Simulation summary

Compound & Symmetry & Case & Functional & Result \\
\hline
SnZrO3 & R3m & +0.5% biaxial strain in the (0001) plane & DFT-PBEsol & lowest q = 0 optical phonon frequency ν$_{opt}$ (minus sign if imaginary) 135.1 cm-1; average high-frequency dielectric constant 5.989; long-wavelength refractive index n$_∞$ averaged over polarisation directions 2.447; birefringence (n$_e$ − n$_o$) -0.105 \\
wurtzite InSb & P63mc & - & PET-OMAD-S (machine-learned potential) & lowest q = 0 optical phonon frequency ν$_{opt}$ (minus sign if imaginary) 33.07 cm-1 \\
tetragonal CuSiSb$_2$ & P4/mmm & - & DFT-PBE & lowest q = 0 optical phonon frequency ν$_{opt}$ (minus sign if imaginary) -82.39 cm-1 \\
tetragonal Zr$_2$CN & P4/mmm & -1.5% biaxial strain in the (100) plane & DFT-PBE & lowest q = 0 optical phonon frequency ν$_{opt}$ (minus sign if imaginary) 214.4 cm-1 \\
orthorhombic ordered Ge$_{0.875}$Si$_{0.125}$ & Pmm2 & +3% biaxial strain in the (100) plane & DFT (LDA) & lowest q = 0 optical phonon frequency ν$_{opt}$ (minus sign if imaginary) 78.12 cm-1 \\
orthorhombic AgCo$_3$ & Pmmm & - & DFT-PBEsol & lowest q = 0 optical phonon frequency ν$_{opt}$ (minus sign if imaginary) 123.6 cm-1 \\
cubic CoNi$_3$V$_8$ & Pm-3m & - & SevenNet-l3i5 (machine-learned potential) & lowest q = 0 optical phonon frequency ν$_{opt}$ (minus sign if imaginary) -98.02 cm-1 \\
CaSrRu2O6 & Imm2 & - & SevenNet-l3i5 (machine-learned potential) & lowest q = 0 optical phonon frequency ν$_{opt}$ (minus sign if imaginary) 31.02 cm-1 \\
ordered W$_{0.5}$Mo$_{0.5}$Te$_2$ & - & two-dimensional (2D) nanosheet, +2.4% biaxial strain in its plane & PET-MAD-S 1.6 (machine-learned potential) & lowest q = 0 optical phonon frequency ν$_{opt}$ (minus sign if imaginary) 66.09 cm-1 \\
tetragonal NaCa & P4/mmm & on the lattice of SrCa & DFT-PBEsol & lowest q = 0 optical phonon frequency ν$_{opt}$ (minus sign if imaginary) 97.72 cm-1 \\
trigonal ordered In$_{0.5}$Al$_{0.5}$N & P3m1 & - & CHGNet 0.3.0+D3(BJ) (machine-learned potential) & lowest q = 0 optical phonon frequency ν$_{opt}$ (minus sign if imaginary) 118.1 cm-1 \\
orthorhombic MgAgCu & Imma & - & EAM (force field) & lowest q = 0 optical phonon frequency ν$_{opt}$ (minus sign if imaginary) -34.47 cm-1 \\
NaScZr2O6 & Fm-3m & - & MACE-MPA-0 (machine-learned potential) & lowest q = 0 optical phonon frequency ν$_{opt}$ (minus sign if imaginary) -319.0 cm-1 \\
tetragonal WO$_3$ & P-42$_1$m & - & DFT-PBE & lowest q = 0 optical phonon frequency ν$_{opt}$ (minus sign if imaginary) 35.26 cm-1 \\
cubic La$_3$Al & Pm-3m & - & DFT-PBE & lowest q = 0 optical phonon frequency ν$_{opt}$ (minus sign if imaginary) 39.11 cm-1 \\
rutile RuO$_2$ & - & +0.5% uniaxial strain along [001] & PET-MAD-S 1.6 (machine-learned potential) & lowest q = 0 optical phonon frequency ν$_{opt}$ (minus sign if imaginary) 173.5 cm-1 \\